First-principles data

Task: estimate the LDA result for orthorhombic BiN₂F₅ (Immm) (remark: doubtful: it includes the strain energy of another functional's geometry).
Answer: energy of formation -1.49 eV per atom

Q: What does SevenNet-l3i5 (machine-learned potential) give for orthorhombic GaNi₂Lu₂ (Immm)?
A: The energy of formation is -0.63 eV per atom.

Task: estimate the PBEsol result for tetragonal InSr₃ (P4/mmm).
Answer: energy of formation -0.23 eV per atom

Task: estimate the optB88-vdW result for TiW2N3 (R32) (remark: doubtful: it includes the strain energy of another functional's geometry).
Answer: energy of formation -0.97 eV per atom

Q: What does PBEsol give for rhombohedral Al₅Ga₂As₂Sb₅ (R3m)?
A: The energy of formation is -0.18 eV per atom.

Q: What does WC give for TiTa2V3N6 (P3m1) (remark: doubtful: it includes the strain energy of another functional's geometry)?
A: The energy of formation is -1.57 eV per atom.

Q: What does RPA@r²SCAN give for hexagonal YSeF (P6₃/mmc)?
A: The energy of formation is -3.14 eV per atom.

Task: estimate the PBEsol result for tetragonal Au₄K₆BrCl (I4/mmm).
Answer: energy of formation -0.69 eV per atom

Q: What does rev-vdW-DF2 give for Sr5CaMg2Ag4 (I4/mmm)?
A: The energy of formation is -0.20 eV per atom.

Task: estimate the SCAN result for cubic TaKF₆ (Fm-3m).
Answer: energy of formation -3.45 eV per atom

Task: estimate the PET-OMat-S (machine-learned potential) result for cubic YKCs₂Cl₆ (Fm-3m).
Answer: energy of formation -2.34 eV per atom

Task: estimate the PBEsol result for tetragonal Zn₂CuPd₃ (P4/mmm).
Answer: energy of formation -0.45 eV per atom